Computed values

Within LAK, RuSeTe(100) surface in #14 (12.3 Å film) (remark: doubtful: it includes the strain energy of another functional's geometry) is found to have a surface formation energy of 0.65 J/m².
Within HSE12, V4NiGa(010) surface in #65 (6.2 Å film) is found to have a computed VBM–CBM gap of 0.00 eV.
L12 VNi3 in #221 was studied in HSE06 hybrid DFT, where its total magnetic moment per atom equals 0.30 μB per atom.
Within EAM (force field), Mg7CuPb4 in #227 (far pair) is found to have an energy of the pair relative to the two isolated defects of 0.542 eV.